First-principles data

Task: estimate the HSE06 hybrid DFT result for AgZn2AlO4 in No. 121.
Answer: net magnetization 0.0 μB/atom

Task: estimate the r2SCAN+rVV10 result for LaIn2Bi in No. 123.
Answer: net magnetization 0.0 μB/atom

Task: estimate the r2SCAN meta-GGA result for Ti6IrGa in Pm-3.
Answer: net magnetization 0.5 μB/atom

Task: estimate the r2SCAN+D4 result for Si3Te4 in R-3m.
Answer: net magnetization 0.0 μB/atom

Task: estimate the r2SCAN meta-GGA result for Ti2Ta3Mo4 in No. 139 (remark: the magnetic order is undecided).
Answer: net magnetization 0.1 μB/atom

Task: estimate the HSE06 hybrid DFT result for BaLaAlO4 in P212121.
Answer: net magnetization 0.0 μB/atom

Task: estimate the r2SCAN meta-GGA result for MgCd in No. 51.
Answer: net magnetization 0.0 μB/atom

Task: estimate the r2SCAN+rVV10 result for Ca2YAu3 in Cmmm.
Answer: net magnetization 0.0 μB/atom

Task: estimate the r2SCAN meta-GGA result for LiSb3O8 in P21/c.
Answer: net magnetization 0.0 μB/atom

Q: What does r2SCAN meta-GGA give for Li5ZnTl in R3m?
A: The net magnetization is 0.0 μB/atom.

Task: estimate the r2SCAN meta-GGA result for Sc3Al5O12 in No. 148.
Answer: net magnetization 0.0 μB/atom

Q: What does r2SCAN+rVV10 give for Na2ZrS3 in No. 12?
A: The net magnetization is 0.0 μB/atom.

Q: What does r2SCAN+D4 give for GaTe in No. 160?
A: The net magnetization is 0.0 μB/atom.

Q: What does DFT (PBEsol) give for rock-salt ScBi in No. 225?
A: The net magnetization is 0.0 μB/atom.

Task: estimate the r2SCAN0 result for rutile ZnF2 in P42/mnm.
Answer: net magnetization 0.0 μB/atom

Q: What does r2SCAN meta-GGA give for triclinic RuP4?
A: The net magnetization is 0.0 μB/atom.